Crystal & Case & Theory & Remark & DOS at the Fermi level in cation layer 25 [per eV per cation] \\
\hline
short-circuited Pt/PbTiO$_3$/Pt heterostructure (tetragonal P4mm film, all layers (001)-oriented) & 25 cation planes thick, ending in TiO2, fcc Pt strained to fit the film, abrupt single-domain model, planes counted from the interface that the polarization points away from & r²SCAN+rVV10 & not checked against measurements & 0.28 \\